Simulation summary

r2SCAN + spin-orbit coupling gives n-type carriers in dehydroxylated pyrophyllite (Al2Si4O11) in P-1 a Seebeck coefficient at 600 K (doping 1e+18 per cm³) of -496 μV/K, a Seebeck coefficient at 600 K (doping 1e+19 per cm³) of -301 μV/K and a Seebeck coefficient at 600 K (doping 1e+20 per cm³) of -127 μV/K. r2SCAN + spin-orbit coupling gives n-type carriers in 2H ε-GaSe a Seebeck coefficient at 600 K (doping 1e+18 per cm³) of -617 μV/K, a Seebeck coefficient at 600 K (doping 1e+19 per cm³) of -421 μV/K, a Seebeck coefficient at 600 K (doping 1e+20 per cm³) of -237 μV/K and a Seebeck coefficient at 600 K (doping 1e+21 per cm³) of -88 μV/K. HSE06 + spin-orbit coupling gives hole-type charge carriers in As2 S3 in C2/m a Seebeck coefficient at 600 K (doping 1e+18 per cm³) of 691 μV/K, a Seebeck coefficient at 600 K (doping 1e+19 per cm³) of 493 μV/K, a Seebeck coefficient at 600 K (doping 1e+20 per cm³) of 298 μV/K and a Seebeck coefficient at 600 K (doping 1e+21 per cm³) of 116 μV/K. HSE06 + spin-orbit coupling predicts that hole-type charge carriers in Al2 H2 Sr1 in P-3m1 has a Seebeck coefficient at 600 K (doping 1e+18 per cm³) of -32 μV/K, a Seebeck coefficient at 600 K (doping 1e+19 per cm³) of -29 μV/K, a Seebeck coefficient at 600 K (doping 1e+20 per cm³) of 4 μV/K and a Seebeck coefficient at 600 K (doping 1e+21 per cm³) of 33 μV/K. r2SCAN + spin-orbit coupling predicts that hole-type charge carriers in elpasolite Cs2NaYCl6 has a Seebeck coefficient at 600 K (doping 1e+18 per cm³) of 794 μV/K, a Seebeck coefficient at 600 K (doping 1e+19 per cm³) of 595 μV/K, a Seebeck coefficient at 600 K (doping 1e+20 per cm³) of 397 μV/K and a Seebeck coefficient at 600 K (doping 1e+21 per cm³) of 198 μV/K. HSE06 + spin-orbit coupling predicts that n-type carriers in Bi2 O1 S2 in P4/nmm has a Seebeck coefficient at 600 K (doping 1e+18 per cm³) of -505 μV/K, a Seebeck coefficient at 600 K (doping 1e+19 per cm³) of -336 μV/K, a Seebeck coefficient at 600 K (doping 1e+20 per cm³) of -143 μV/K and a Seebeck coefficient at 600 K (doping 1e+21 per cm³) of -39 μV/K. r2SCAN + spin-orbit coupling gives hole-type charge carriers in Ag2 S4 Sn1 Sr1 in I222 (remark: The undoped crystal's own electrons and holes change the coefficient by 10 μV/K or more up to 10¹⁸ per cm³ at 600 K and up to 10¹⁹ at 900 K, and the second set's often at heavier doping and lower temperature too. Those values hang on the gap, and on giving electrons and holes the same relaxation time. r2SCAN usually makes a gap too narrow. HSE06 gives these bands a gap of 1.11 eV) a Seebeck coefficient at 600 K (doping 1e+18 per cm³) of 482 μV/K, a Seebeck coefficient at 600 K (doping 1e+19 per cm³) of 299 μV/K and a Seebeck coefficient at 600 K (doping 1e+20 per cm³) of 126 μV/K. r2SCAN + spin-orbit coupling predicts that n-type carriers in O3 Pd1 S1 in P2_1/m (remark: The undoped crystal's own electrons and holes change the coefficient by 10 μV/K or more up to 10¹⁸ per cm³ at 900 K, and the second set's often at heavier doping and lower temperature too. Those values hang on the gap, and on giving electrons and holes the same relaxation time. r2SCAN usually makes a gap too narrow. HSE06 gives these bands a gap of 2.38 eV) has a Seebeck coefficient at 600 K (doping 1e+18 per cm³) of -604 μV/K, a Seebeck coefficient at 600 K (doping 1e+19 per cm³) of -406 μV/K, a Seebeck coefficient at 600 K (doping 1e+20 per cm³) of -211 μV/K and a Seebeck coefficient at 600 K (doping 1e+21 per cm³) of -69 μV/K. r2SCAN + spin-orbit coupling predicts that hole-type charge carriers in C1 Si3 in P-4m2 (remark: The undoped crystal's own electrons and holes change the coefficient by 10 μV/K or more up to 10²⁰ per cm³ at 300 K, up to 10²¹ at 600 K and up to 10²¹ at 900 K, and the second set's often at heavier doping and lower temperature too. Those values hang on the overlap, and on giving electrons and holes the same relaxation time. r2SCAN can close a real gap. HSE06 gives these bands no gap) has a Seebeck coefficient at 600 K (doping 1e+18 per cm³) of 34 μV/K, a Seebeck coefficient at 600 K (doping 1e+19 per cm³) of 36 μV/K, a Seebeck coefficient at 600 K (doping 1e+20 per cm³) of 47 μV/K and a Seebeck coefficient at 600 K (doping 1e+21 per cm³) of 87 μV/K. HSE06 + spin-orbit coupling predicts that holes in Rb2PtH4 in P42/mnm (remark: The holes are so heavy that they may hop rather than move in bands, which the calculation assumes) has a Seebeck coefficient at 600 K (doping 1e+18 per cm³) of 845 μV/K, a Seebeck coefficient at 600 K (doping 1e+19 per cm³) of 646 μV/K, a Seebeck coefficient at 600 K (doping 1e+20 per cm³) of 448 μV/K and a Seebeck coefficient at 600 K (doping 1e+21 per cm³) of 245 μV/K. HSE06 + spin-orbit coupling predicts that holes in NbRhGe in Pnma has a Seebeck coefficient at 600 K (doping 1e+18 per cm³) of 15 μV/K, a Seebeck coefficient at 600 K (doping 1e+19 per cm³) of 15 μV/K, a Seebeck coefficient at 600 K (doping 1e+20 per cm³) of 17 μV/K and a Seebeck coefficient at 600 K (doping 1e+21 per cm³) of 27 μV/K. HSE06 + spin-orbit coupling predicts that n-type carriers in Hg1 Te2 Zn1 in I-42d has a Seebeck coefficient at 600 K (doping 1e+18 per cm³) of -247 μV/K and a Seebeck coefficient at 600 K (doping 1e+19 per cm³) of -97 μV/K.